| compound | symmetry | case | method | remark | result |
|---|---|---|---|---|---|
| a-HfO2 (6.7 OH/nm²) | - | methoxo(methyl)bis(methylcyclopentadienyl)hafnium adsorbed on a full inhibitor layer of (dimethylamino)trimethylsilane (bound by SiMe3(NMe2) + H* → SiC3H9* + C2H7N; 2.5 per nm²), 1.19 nm² supercell | transition-state theory on rev-vdW-DF2//r2SCAN+rVV10 | not checked against measurements; one patch of a glass that a learned potential made; with estimated vibrations | log10(k_des/s⁻¹) for molecular desorption at 150 °C 12.1 |
| reaction Ni(O2CH)(g) + e⁻ → Ni(g) + O2CH⁺(g, rearranged) + 2e⁻ | - | - | CCSD(T)//ωB97X-D3(BJ) | not checked against measurements | 0 K thermochemical limit for the reaction 11.83 eV |
| Al-Zr compound Al3Zr | I4/mmm | Zr-site vacancy (V(Zr)), D0₂₃ structure | RPBE + dilute-defect thermodynamics with r2SCAN vibrations | the same calculation in r2SCAN missed its lab check on diffusion in compounds | log10 c_eq (per lattice site) at 400 °C, stoichiometric composition -10.3; log10 of the equilibrium defect concentration per lattice site at 400 °C with 0.2 at.% excess Al -3.1; log10 of the equilibrium defect concentration per lattice site at 400 °C with 0.2 at.% excess Zr -16.1 |
| amorphous In-Ga oxide (In:Ga = 2:1) | - | O atom (bonded to 3 In; 3.55 Å from the defect) at an O vacancy holding one H (charge -1; as H on metal; the missing O was bonded to 3 In and 1 Ga; nearest metals In at 1.7 Å, Ga at 2.2 Å, In at 2.2 Å, Ga at 2.5 Å and Ga at 3.5 Å) | r2SCAN meta-GGA | not checked against measurements; a learned potential made the glass; metals trap two of the electrons, and in HSE06 such forms are almost never as stable as charge +1; without the cell's charged background, about 0.2 eV higher per unit of positive charge; with the core hole its sign may differ | initial-state oxygen 1s core-electron binding energy minus its mean value in the film without defects -0.29 eV; initial-state O 1s core-level shift (CLS) from the same atom's binding energy in the pristine structure 0.09 eV |
| InGaZnO4 quenched into the amorphous state at 270 K ps⁻¹ | - | O atom (bonded to 1 In, 2 Ga and 1 Zn; 2.83 Å from the defect) at an O vacancy holding one H (charge -1; as H on metal; the missing O was bonded to 2 In, 1 Ga and 1 Zn; nearest metals In at 1.9 Å, Ga at 1.9 Å, Zn at 2.0 Å, In at 2.7 Å and Ga at 3.6 Å) | LAK on r2SCAN geometries | such values missed their lab check; a learned potential made the glass; it may ionize in a larger cell; metals trap two of the electrons, and in HSE06 such forms are almost never as stable as charge +1 | ¹⁷O QCC (C_Q) 1.88 MHz |
| atomic nitrogen adsorbed on the silicon-terminated (021) surface of ZrSi2 | - | axes c < a < b, 1.6 N atoms/nm², most stable site | BEEF-vdW on rescaled rev-vdW-DF2 geometries | the same calculation in rev-vdW-DF2 missed its lab check on pure metals | ΔE_N = E(N*) + (3/2) E(H2, gas) − E(*) − E(NH3, gas) -0.14 eV |
| hydroxylated MgO(111), with 13.1 bridging OH per nm² | - | Mg atom (in C5H5Mg; bonded to 5 C, and to 3 O of the surface) of the adsorbed product of the step O-H* + MgCp2 → O-Mg(C5H5)* + CpH, coverage 1.09 per nm² | HSE06 ΔSCF on r2SCAN+rVV10 geometries | its lab check passed, but had no case like this; its calibration, in a metal, may not carry over; the product may have lower forms | binding energy E_b of the magnesium 2p3/2 level with respect to the vacuum level of the surface without adsorbates (calibrated to one measured line) 52.76 eV |
| amorphous gallium zinc oxide (1:5 Ga:Zn) with one O replaced by N | - | on O site, pre-defect bond distances 1.82 Å to Ga and 1.96/2.02/2.38 Å to Zn | HISS | a learned potential made the glass; not checked against measurements, and a related check on crystals missed; a single hole may be bound too weakly; one site in one model | (1+/0) defect level below the bottom of the conduction band 1.94 eV; (0/1-) defect level below the bottom of the conduction band 1.23 eV; (1+/0) defect level above the top of the valence band 1.43 eV; (0/1-) defect level above the top of the valence band 2.14 eV |
| HCN on Ru(10-11) | - | - | optB88-vdW//rev-vdW-DF2 | the same calculation in rev-vdW-DF2 missed its lab check on binding energies | Gibbs free energy change on adsorption (harmonic) at 200 °C and 10 Pa -1.07 eV; Gibbs free energy change on adsorption (harmonic) at 300 °C and 10 Pa -0.81 eV; Gibbs free energy change on adsorption (harmonic) at 400 °C and 10 Pa -0.56 eV |
| bare Ru(0001) versus amorphous Al2O3 with 7.2 OH per nm² | - | initial uptake of RuO4 with no inhibitor, precursor at 10 Pa | transition-state theory on optB88-vdW//r2SCAN+rVV10 (no better than guessing on published processes) | r2SCAN+rVV10 missed its lab check on sticking probabilities; first steps on ideal surfaces, not a film's selectivity; one patch of a glass that a learned potential made; the limits are for a further step that takes 1 s or no time; the slab has a lower form; this approach missed its lab check on selectivity; uptake on Ru(0001) may be too high | lower limit of the common logarithm of the Ru(0001)-to-Al2O3 uptake-rate ratio at 150 °C 8.9; lower limit of the common logarithm of the Ru(0001)-to-Al2O3 uptake-rate ratio at 250 °C 8.0; lower limit of the common logarithm of the Ru(0001)-to-Al2O3 uptake-rate ratio at 350 °C 7.3; upper limit of log10(R_Ru(0001)/R_Al2O3) for uptake at 150 °C 14.6; upper limit of log10(R_Ru(0001)/R_Al2O3) for uptake at 250 °C 15.2; upper limit of log10(R_Ru(0001)/R_Al2O3) for uptake at 350 °C 15.6 |
| non-crystalline Cu65C35 | - | amorphized by a melt-quench cycle | r2SCAN on PBEsol geometries | some light atoms bonded to each other; not fully relaxed; a learned potential made the glass | approximate fraction of the projected DOS at the Fermi energy on Cu atoms 80 %; approximate fraction of the projected DOS at the Fermi energy on C atoms 20 % |
| SiH2OCH(CH3)2(ads) → CH3CH(CH3)O(ads) + SiH2(ads) on C54-phase TiSi2(111) with Si termination | - | - | harmonic transition-state theory on r2SCAN+rVV10//rev-vdW-DF2 | the same calculation in rev-vdW-DF2 missed its lab check on barriers | log10 k_fwd (s⁻¹) at 200 °C 9.2; log10 k_fwd (s⁻¹) at 300 °C 9.9; log10 k_fwd (s⁻¹) at 400 °C 10.4; log10 of the reverse reaction rate per site in s⁻¹ at unit coverages and 300 °C 10.3 |
| amorphous oxide with a metal composition of In:Ga:Zn = 10:1:1 | - | O atom (bonded to 2 In and 1 Ga; 3.95 Å from the defect) at interstitial H (charge -1; as H on metal; nearest metals In at 1.7 Å, In at 2.2 Å, Zn at 2.3 Å, Zn at 3.4 Å and In at 3.5 Å) | HSE06 on r2SCAN geometries | such values missed their lab check; a learned potential made the glass; usually not the lowest form at this charge; includes a lasting rearrangement of the glass | ¹⁷O QCC (C_Q) 3.83 MHz |
| a 4-atom Co cluster on Al(111) | - | unreacted with the surface | r2SCAN+rVV10 | this method missed its lab check; a larger cell may hold a lower, longer shape; rests on an intact structure that is metastable against reacting with the surface | energy of the heaped or upright form less the flat-lying form 0.81 eV |
| MgNi2P | Pnma | r2SCAN structure, axes c < b < a | r2SCAN meta-GGA | - | ballistic conductance per unit area across the (111) plane 0.322 ×10¹⁵ S/m² |
| AlH(CH2CHCH2) adsorbed on Al/Ir-terminated IrAl(110) | - | - | rev-vdW-DF2 | - | minimum adsorbate–surface Al–Ir distance 2.42 Å; shortest adsorbate-surface Al-Al bond length 2.61 Å; minimum adsorbate–surface C–Ir distance 2.19 Å; minimum adsorbate–surface H–Ir distance 1.65 Å; Al–C bond length in the adsorbate 2.04 Å; maximum C–C bond distance in the adsorbate 1.53 Å |
| wurtzite ZnO | P63mc | Cu at an interstitial site (Cu(i)), defect charge +1, conc. 1E20 cm-3, w/o free-carrier scattering, directional avg. | r2SCAN + T-matrix and Boltzmann transport | this method missed its lab check on dopants that give free carriers; the defect's scattering is probably a little low | phonon thermal conductivity k_ph at room temperature for a Casimir length of 20 nm 8.64 W/m-K; phonon thermal conductivity k_ph at room temperature for a Casimir length of 100 nm 14.3 W/m-K; phonon thermal conductivity k_ph at room temperature for a Casimir length of 1000 nm 20.2 W/m-K |
| gas-phase reaction Mn(hfac)2 + H2O → Mn(OH)(hfac) + Hhfac | - | hfac: hexafluoroacetylacetonato | ωB97M(2)//PBE0-D3(BJ) | not checked against measurements | ΔH_298K for the reaction 124.7 kJ/mol |
| polar orthorhombic HfO2 (space group 29) with a cation-site Si fraction of 6.25% | - | in-plane lattice fixed to the polar phase's (001) plane at 0% biaxial strain, most stable orientation of this phase, one Hf30Si2O64 special quasirandom structure | r2SCAN meta-GGA | not checked against measurements | energy relative to the polar orthorhombic Pca2_1 film 0.0 meV per formula unit |
| reaction IrCp(CO)2* + O* → Ir(cyclo[CCHCHCHCH])(CO)2* + OH* on Ir(111) | - | - | harmonic transition-state theory on optB88-vdW//rev-vdW-DF2 | the same calculation in rev-vdW-DF2 missed its lab check on barriers | log10 of the forward rate constant in site⁻¹ s⁻¹ at 200 °C and unit coverages 1.3; log10 of the forward rate constant in site⁻¹ s⁻¹ at 300 °C and unit coverages 3.5; log10 of the forward rate constant in site⁻¹ s⁻¹ at 400 °C and unit coverages 5.0; log10 of the reverse reaction rate per site in s⁻¹ at unit coverages and 300 °C 2.5 |
| near-interface oxygen vacancy in a-HfO2/a-InGa3Zn2O8 | - | within non-crystalline InGa3Zn2O8, 1.4 Å from interface no. 1 | TASK | one site in one model; one charge is only metastable; includes a wider rearrangement of the stack; a lower structure may be missing; the same calculation in HSE06 missed its lab check | (+2/+1) charge transition level above the a-InGa3Zn2O8 VBM 3.71 eV |
| HfI4···SiH(OSiH3)3 reactant complex leading to Hf(Si(OSiH3)3)I3 and HI in the gas phase | - | singlet; second reactant: a molecular model of a hydride; surface modeled: silica | r2SCAN-D4//ωB97X-D3(BJ) | not checked against measurements | enthalpy change from the free reactants at 298 K -20.5 kJ/mol |
| [Ru(H2O)6]³⁺(aq) + C6H15NO3(aq) ⇌ [Ru(C6H15NO3)(H2O)3]³⁺(aq) + 3 H2O | - | ligand, in any protonation state: triethanolamine | PBE0-D3(BJ)/SMD//B3LYP-D4 with no outer waters | the same calculation in ωB97M-V/SMD missed its lab check; the method's mean absolute error on like measurements is 8.8 log units | base-10 logarithm of the binding constant K at 25 °C 20.7 |
| rearranged OH-terminated amorphous Al2O3 with 0.9 OH/nm² replaced by Br | - | reaction OH(surface) + 1/2 Br2(g) → Br(surface) + 1/2 O2(g) + 1/2 H2(g), 1.11 nm² surface cell | HSE06//r2SCAN+rVV10 | not checked against measurements; one patch of a glass that a learned potential made | cumulative average reaction energy up to this coverage, starting from zero 1.70 eV |